Calculated properties

Crystal & System & Method & Isotropic ¹⁷O hyperfine coupling a [MHz] & Axial ¹⁷O hyperfine coupling b (A∥ = a + 2b) [MHz] & Quadrupole coupling eQVzz/h of ¹⁷O [MHz] & Net spin on the atom (in its Voronoi cell) [electrons] \\
\hline
baddeleyite-type hafnium(IV) oxide & defect pair of a Li interstitial defect and a Ti-for-Hf substitution, charge 0, spin 1/2, about C1 symmetry, nucleus: O with 2 Hf at 2.04 to 2.12 Å, 1 Li at 2.10 Å and 1 Ti at 2.12 Å, 2.12 Å from the atom with the most spin & PBEsol on HSE06 geometries & 3.26 & -2.56 & -1.35 & 0.019 \\
sapphire (aluminum(III) oxide) & Ag-for-Al substitution, charge +1, spin 1/2, about C1 symmetry, nucleus: O with 3 Al at 1.86 to 1.99 Å and 1 Ag at 1.96 Å, 1.96 Å from the atom with the most spin & DD-PBE0 on HSE06 geometries & -9.93 & -4.66 & -7.88 & 0.020 \\